Simulation summary

[r2SCAN] intermetallic ErNiIn(11-21) slab (P-62m): adsorption energy of H by r2SCAN = -0.91 eV, adsorption energy of CO by r2SCAN = -2.04 eV, adsorption energy of H less that of CO by r2SCAN = 1.13 eV
[HSE06] NaTiO(BO3) (Pnma): calculated least direct gap = 3.62 eV
[r2SCAN] smithsonite (ZnCO3) (R-3c), (10-14) surface: ionization potential = 7.0 eV
[r2SCAN] MgAg7Zn4 (Cmmm), (132) surface: surface energy = 1.0 J/m2
[r2SCAN] intermetallic Fe5Ni3(112) slab (P4/mmm) (remark: on (112), next to Fe and Ni): energy of H2O's fragments side by side in r2SCAN = -1.50 eV
[a hydrogen-like model (on r2SCAN's band mass)] ordered Sn0.5Ge0.5O2 (Cmmm), sodium at an interstitial site (remark: a hydrogen-like estimate): defect's donor level, below the conduction-band bottom = 0.02 eV, defect's deepest level, from the nearer band edge = 0.02 eV
[HSE06] CdInSbTe (R3m): calculated least direct gap = 0.81 eV, calculated band gap with spin-orbit coupling = 0.54 eV
[the study of adsorption in the RPA (on RPBE's orbitals and structures)] intermetallic Y2Ru5Ga9(001) slab (I4/mmm): energy of CO on one atom less that at its best other site, in the RPA = 0.18 eV
[HSE06] rubidium magnesium chloride (Rb4MgCl6) (R-3c): calculated band gap = 6.2 eV
[r2SCAN] MnPt6Sb (P4/mmm): bulk modulus = 218 GPa
[r2SCAN+rVV10] iridium silicide (Ir4Si5) (P2_1/m), (001) face: surface energy = 2.3 J/m2
[r2SCAN] zirconium tantalum carbide (ZrTa2C3) (Immm), (010) face: work function = 3.3 eV
[a learned potential, on slabs that it relaxed and DFT didn't] gallium monotelluride (I4/mcm), face: (0 0 1): mean surface energy of the equilibrium shape, from slabs that a learned potential relaxed and DFT didn't = 0.39 J/m², share of the equilibrium shape on its main form of face, from slabs that a learned potential relaxed and DFT didn't = 25 %, flatness of the equilibrium shape, from slabs that a learned potential relaxed and DFT didn't = 1, elongation of the equilibrium shape, from slabs that a learned potential relaxed and DFT didn't = 1.72, sphericity of the equilibrium shape, from slabs that a learned potential relaxed and DFT didn't = 0.93, share of the equilibrium shape on {001}, from slabs that a learned potential relaxed and DFT didn't = 0.00 %
[an optimally tuned hybrid with spin-orbit coupling] sodium gallium telluride (NaGaTe2) (I4/mcm): calculated band gap = 1.0 eV
[RPBE] Pd4S (P-421c), (100) surface (remark: perhaps lowered by a distortion): surface energy = 0.8 J/m2
[r2SCAN, against HSE06's band edges] ilmenite-type ZnGeO3 (R-3), interstitial F: defect's donor level, below the conduction-band bottom = 1.90 eV, defect's acceptor level, above the valence-band top = 2.52 eV, defect's deepest level, from the nearer band edge = 1.90 eV